We ran rev-vdW-DF2 on AlCl3 adsorbed on the PF3-precovered (3.2 nm⁻²), Al/Ni-terminated NiAl(110) surface (in-plane cell area 0.94 nm²) and found that its shortest interfacial Al–Ni bond, adsorbate Al to surface Ni is 2.33 Å, its minimum Al-Al bond length between adsorbate and surface is 3.07 Å, its shortest interfacial Cl–Al bond, adsorbate Cl to surface Al is 2.48 Å and its r_max(Al–Cl), adsorbate-internal bonds is 2.26 Å.